Computed values

Calculations on the (112̄0) facet of Cr₂NbMoN₄ (No. 156) (film 7.0 angstroms in thickness) with DFT-HSE06 yield a D(E) averaged from about 0.2 eV below to about 0.2 eV above E_F of 0.312 states/eV per atom.